| crystal | symmetry | functional | result |
|---|---|---|---|
| Ni-Cu-Bi compound NiCuBi2 | P-3m1 | r²SCAN | shear modulus 35 GPa; Young's modulus 93 GPa |
| Th2CI3 (4 0 -3) | C2/m | r2SCAN+D4 | work function 3.59 eV |